When the reaction MoH2(EtCp)2* → MoH(EtCp)2* + H* on Mo(110) precovered with 9.1 O per nm² (slab cell with a surface area of 1.75 nm²) is calculated with rev-vdW-DF2, the breaking Mo-H bond distance at the TS is 2.22 Å, the rigid-slab imaginary frequency at the first-order saddle point, given as a positive number is 461 1/cm, the q<sub>Bader</sub>(ads) at the TS is -1.17 e and the zero-point energy correction to the forward activation energy is -0.04 eV.
We ran rev-vdW-DF2 on the reaction MoH2Cp2* → MoHCp2* + H* on Si-terminated tetragonal MoSi2(112) precovered with 3.0 (Cp) per nm² (slab cell with a surface area of 1.65 nm²) (remark: the search may have missed a lower arrangement of the layer) and found that its breaking Mo-H bond distance at the TS is 2.52 Å, its rigid-slab imaginary frequency at the first-order saddle point, given as a positive number is 808 1/cm, its q<sub>Bader</sub>(ads) at the TS is -0.12 e and its zero-point energy correction to the forward activation energy is -0.05 eV.